Calculated properties

Task: estimate the HSE06 on r²SCAN geometries result for a Ga atom (bonded to 5 O; 3.09 Å from the defect) at an O vacancy holding one H (charge -1; as H on metal; the missing O was bonded to 2 In and 1 Zn; nearest metals In at 1.6 Å, In at 1.8 Å, Zn at 2.2 Å, Zn at 2.6 Å and In at 3.4 Å) in low-density a-InGaZnO4 model with ρ = 5.24 g·cm⁻³ (remark: such values missed their lab check; a learned potential made the glass; metals trap two of the electrons, and in HSE06 such forms are almost never as stable as charge +1).
Answer: NQCC C_Q for Ga-71 12.8 MHz

Q: What does DFT-r2SCAN give for a Ga atom (with a share of the trapped electrons; neighbours O at 1.95, 1.97 and 1.98 Å; nearest metal Ga at 2.46 Å; 2.45 Å from the defect) at an O vacancy holding one H (charge -1; as H on metal; the missing O was bonded to 3 Ga; nearest metals Ga at 1.7 Å, Ga at 1.8 Å, Ga at 2.5 Å, Ga at 3.0 Å and Ga at 3.7 Å) in Ga2O3 with an amorphous structure (remark: such values missed their lab check; a learned potential made the glass; metals trap two of the electrons, and in HSE06 such forms are almost never as stable as charge +1)?
A: The NQCC C_Q for Ga-71 is 24.9 MHz and the asymmetry parameter of the nuclear quadrupole interaction is 0.35.

Q: What does HSE06 on r²SCAN geometries give for a Ga atom (bonded to 4 O; to 5 O without the defect; 3.39 Å from the defect) at an O vacancy (charge +2; the missing O was bonded to 2 In and 2 Ga; nearest metals Ga at 2.0 Å, In at 2.4 Å, In at 3.0 Å, Ga at 3.1 Å and In at 3.3 Å) in amorphous In-Ga oxide (In:Ga = 1:5) (remark: such values missed their lab check; a learned potential made the glass; includes a lasting rearrangement of the glass)?
A: The NQCC C_Q for Ga-71 is 23.3 MHz.